[HSE06+BSE] PbHfO₃ (space group R3m, rhombohedral): BSE refractive index at 589 nm = 2.563
[HSE06+BSE] CsAlO2 (space group I41/amd): BSE refractive index at 589 nm = 1.846
[HSE06+BSE] Sr₂ZnO₂Br₂ (space group C2/m, monoclinic): BSE refractive index at 589 nm = 2.056
[G0W0+BSE] ZnPbF₆ (space group R3̄, rhombohedral): BSE refractive index at 589 nm = 1.830
[HSE06+BSE] SrSc₂O₄ (space group Ama2, orthorhombic), ε_biax = +1% in the (010) plane: BSE refractive index at 589 nm = 1.947
[HSE06+BSE] ordered Mg₀.₅Zn₀.₅Se (space group P4̄m2, tetragonal): BSE refractive index at 589 nm = 2.668
[HSE06+BSE] BaAcGaO₄ (space group I4mm, tetragonal): BSE refractive index at 589 nm = 2.209
[G0W0+BSE] SnFCl (space group P4/nmm, tetragonal): BSE refractive index at 589 nm = 2.375